model SiOCH: methylated a-SiO2, 2.8 Si-CH3 nm⁻², 1.4 OH nm⁻², reaction O-H* + Ru(EtCp)2 → O-Ru(EtCp)* + EtCpH (Ru(EtCp)2 = bis(ethylcyclopentadienyl)ruthenium) at a full inhibitor layer of (dimethylamino)trimethylsilane (bound by SiMe3(NMe2) + H* → SiC3H9* + C2H7N; 0.7 per nm²), in-plane cell area 1.45 nm², pressure of the gas 10 Pa | transition-state theory on ωB97M-V//r2SCAN+rVV10 (remark: not checked against measurements; one patch of a glass that a learned potential made; the slab may have a lower form; with estimated vibrations) | log10 of the site-normalised net rate (s⁻¹) at 150 °C, parallel reactions not considered -24.9 | log10 of the site-normalised net rate (s⁻¹) at 250 °C, parallel reactions not considered -20.1 | log10 of the site-normalised net rate (s⁻¹) at 350 °C, parallel reactions not considered -17.0